DFT results

* orthorhombic MnCaO$_3$: r²SCAN+U max. atomic moment 2.53 Bohr magnetons, saturation magnetisation μ_0M_s 0.00 T, FM stabilisation energy against the most favourable competing order -20 meV per magnetic atom; vs measured: ordered moment 2.7 μB (perovskite, for Mn, 97% of Mn as Mn4+)
* Eu$_3$P$_2$O$_8$ (R$\bar{3}$m): GGA-PBE ρ 2.75 g/cm³, cohesive energy per atom 5.32 eV per atom, D(E$_F$) 0.60 per eV per atom